First-principles data

rev-vdW-DF2 predicts that the band of the C-H stretch of CH3 bonded to three Mo (the 3rd highest in wavenumber of 3 such; one mode per cell) at the reacting site after the step InMe3 → InMe2* + Me* on Mo(110) (clean) (1.1 nm² cell) (remark: the product may have lower forms) has a mean length of the stretching bonds of 1.136 Å. r²SCAN on r²SCAN+rVV10 geometries predicts that a free-standing (100) film of 6 cation layers cut from polar orthorhombic (Pca21) Hf0.5Zr0.5O2 (polar axis c, Hf and Zr in alternate planes, with 1 × (O replaced by 2 F) on each face per 26 Å² cell) (remark: not checked against measurements; the bare film is only metastable) has an energy change from the bare film (per O replaced by 2 F, taking up HF and giving off H2O, negative if favorable) of -2.664 eV. ωB97M-V//r²SCAN+rVV10 gives the etch step (*NH)3SiF + HF(g) + NH3(g) → (*NH)2SiF2 + *NH2 + NH3(g) (HF breaking the Si-N back bond, with NH3 as the proton's relay; NH in place of three of the site's O neighbours) on α-cristobalite SiO2(101) with 4.9 single silanols per nm² (1.63 nm² cell) (remark: not checked against measurements; a proton is already shared or passed in the adsorbed state) a co-adsorption energy of both molecules before reaction (negative if bound) of -1.38 eV. r²SCAN+rVV10 predicts that AlEt3 adsorbed on chlorinated monoclinic HfO2(-111), with 2.3 terminal Cl and 6.9 bridging Cl per nm² (coverage 0.76 per nm², intact) has a deformation energy of the surface of 0.05 eV, a deformation energy of the adsorbate of 0.15 eV, an interaction energy of the deformed adsorbate and surface of -1.00 eV and a nonlocal dispersion term of the adsorption energy of -0.48 eV.